In experiments on undoped KTaO3 (perovskite, Pm-3m), the band gap is 3.5 eV. When a sulfur substitutional on oxygen (S_O) in perovskite KTaO3 (doped with 2.38% sulfur) is calculated with hybrid DFT (HSE06), the computed largest eigenvalue gap in the neighborhood of the Fermi level is 2.828 eV and the computed HOMO-LUMO gap is 2.828 eV.